{"formula": "Bi2Pb2Ca", "sg": "P-3m1", "xc": "DFT-PBEsol", "remark": "doubtful", "density of states N(E) averaged over approximately EF ± 0.2 eV [states/eV per atom]": 0.440}
{"formula": "W2TaTi", "sg": "P4/mmm", "xc": "LAK", "density of states N(E) averaged over approximately EF ± 0.2 eV [states/eV per atom]": 1.218, "average vF [10⁵ m/s]": 4.822}
{"formula": "SnAuLi2", "sg": "F-43m", "xc": "DFT-PBEsol", "density of states N(E) averaged over approximately EF ± 0.2 eV [states/eV per atom]": 0.250, "average vF [10⁵ m/s]": 10.62, "arithmetic mean of the Voigt and Reuss shear moduli [GPa]": 28.61, "isotropic Young's modulus in the Voigt–Reuss–Hill (VRH) scheme [GPa]": 74.99, "stiffness matrix element C11 [GPa]": 80.49, "stiffness matrix element C12 [GPa]": 58.71}
{"formula": "Ru2BaP2", "sg": "I4/mmm", "xc": "LDA (VWN)", "density of states N(E) averaged over approximately EF ± 0.2 eV [states/eV per atom]": 0.323}